First-principles data

[GGA-PBEsol] cubic Cs2UBr6 (dicesium uranium hexabromide) (Fm-3m): net magnetic moment μ = 0.22 μ_B/atom
[r²SCAN] triclinic SrAs2SeS3 (P1): average Se nearest-neighbor distance = 2.490 angstrom
[rev-vdW-DF2] tetragonal ordered In0.5Ga0.25Al0.25Sb (P-4m2), neutral v(Al), 32-atom cell, from the pure elements (remark: doubtful: it includes the strain energy of another functional's geometry): E_form = 1.60 eV
[r²SCAN] (100) tetragonal In3MgSr surface (I-4m2), 7.0 Å film: γ_surf = 0.79 J/m²
[GGA-PBEsol] orthorhombic ZnLa3O (Imma), neutral v(O), 30-atom cell: density of states N(E) averaged over approximately EF ± 0.4 eV = 0.848 states/eV per atom
[HISS] alpha-titanium, As(Ti), 1 in 36: density of states N(E) averaged over approximately EF ± 0.4 eV = 0.622 states/eV per atom
[PET-OMat-S (machine-learned potential)] tetragonal Ir2FeTi3 (P4/mmm): bulk modulus = 199 GPa
[HSE] ScSbSe (P4/nmm), (110) surface, 13.4 Å film (remark: doubtful): density of states N(E) averaged over approximately EF ± 0.2 eV = 0.402 states/eV per atom
[rev-vdW-DF2] monoclinic SbNbSe4 (C2/m), 2D sheet, 2 layers: E_vac − EF = 5.48 eV
[GGA-PBEsol] rhombohedral Al4NiCo2Rh (R-3m): heat of formation = -0.71 eV/atom
[r²SCAN] (10-10) hexagonal ZnCuHf surface (P-62m), 17.5 Å film: E_vac − EF = 3.96 eV
[GGA-PBEsol] (11-20) rhombohedral ZrTi2CrN4 surface (R3m), 4.6 Å film: net magnetic moment μ = 0.06 μ_B/atom